Simulation summary

Q: What does PBEsol give for the (001) surface of WAl (P4/nmm)?
A: The electron work function is 3.70 eV.

Task: estimate the r2SCAN result for the tetragonal LiRhPdSb(1 1 2) surface (P4/nmm, no. 129).
Answer: electron work function 4.16 eV

Q: What does r2SCAN give for the tetragonal CsZn₂P₂(1 1 4) surface (I4/mmm, no. 139)?
A: The electron work function is 3.55 eV.

Task: estimate the r2SCAN result for the tetragonal manganese tetraboride(1 1 2) surface (P4₂/nmc, no. 137).
Answer: electron work function 4.49 eV

Task: estimate the r2SCAN result for the tetragonal LiGe(0 0 1) surface (I4₁/amd, no. 141).
Answer: electron work function 3.38 eV

Q: What does r2SCAN+rVV10 give for the cubic Sc₂Zn₂O(1 1 0) surface (Fd3̄m, no. 227)?
A: The electron work function is 2.78 eV.

Q: What does r2SCAN give for the rhombohedral PbSc₃Te₆(011̄8) surface (R3̄, no. 148)?
A: The electron work function is 5.19 eV.

Task: estimate the r2SCAN result for the hexagonal La₅Ge₃N(101̄2) surface (P6₃/mcm, no. 193).
Answer: electron work function 2.25 eV

Task: estimate the r2SCAN result for the trigonal Nd₃ON₂(011̄3) surface (P3̄m1, no. 164).
Answer: electron work function 2.20 eV

Task: estimate the r2SCAN result for the trigonal TiMo₂(011̄2) surface (P3̄m1, no. 164).
Answer: electron work function 4.03 eV

Q: What does r2SCAN give for the orthorhombic Ta₆O(1 3 0) surface (Fddd, no. 70)?
A: The electron work function is 4.39 eV.

Task: estimate the r2SCAN result for the tetragonal HfTa₂Sb(2 1 1) surface (P4₂/mmc, no. 131).
Answer: electron work function 3.68 eV